single F-for-O substitution in a low-density model of amorphous InGaZnO4 at 4.75 g/cm³, at the oxygen site bound to gallium at 1.83 and 1.85 Å and to zinc at 1.90 Å before defect formation by r²SCAN (remark: a learned potential made the glass; not checked against measurements; one site in one model) → reaction energy of filling the O vacancy (negative if favourable) (from ½F2, charge 0 when empty and +1 when filled, Fermi level at the conduction band minimum) -4.66 eV, reaction energy of filling the O vacancy (negative if favourable) (from ½F2, charge +2 when empty and +1 when filled, Fermi level at the conduction band minimum) -4.95 eV